Simulation summary

At the r²SCAN level, BaCuSi2O6 (I41/acd) shows an E<sub>hull</sub> of 0.0 meV/atom, a cohesive energy of the solid of 5.93 eV/atom and a density of 4.18 g/cm³. According to r²SCAN with spin–orbit coupling, SrPdTe (P6<sub>3</sub>/mmc) has a r²SCAN bandgap including SOC of 0.06 eV. According to r²SCAN, Hf4V2C3S3 (C2/c) has a mean Bader atomic volume of hafnium of 11.8 Å3, a mean Bader atomic volume of vanadium of 9.6 Å3, a mean Bader atomic volume of carbon of 13.6 Å3 and a mean Bader atomic volume of sulfur of 19.9 Å3. According to r²SCAN, ordered Ni<sub>3</sub>In<sub>0.5</sub>Al<sub>0.5</sub> (P4/mmm) has a bare plasma frequency ω<sub>pl</sub> of 4.27 eV, an RMS Fermi velocity of 3.91 ×10⁵ m/s, an interconnect figure of merit ρλ of 12.4 ×10⁻¹⁶ Ω m², a min. plasma freq. of 4.11 eV, a maximum Drude plasma frequency of 4.35 eV and a ρλ product along the best axis of 11.9 ×10⁻¹⁶ Ω m².